{"formula": "BCl3, 100 °C", "xc": "B3LYP-D3(BJ)", "surface reaction energy on oxide [eV]": -0.72}
{"formula": "TDMATi precursor at 150 °C", "xc": "PBE-D3", "surface reaction energy on oxide [eV]": -0.97, "base-10 logarithm of the selectivity for oxide": 3.97, "log10(coated area/total area) for the slower surface": -2.27}
{"formula": "tris(dimethylamino)methylsilane at 260 °C", "xc": "B3LYP-D3(BJ)", "surface reaction energy on oxide [eV]": -0.87}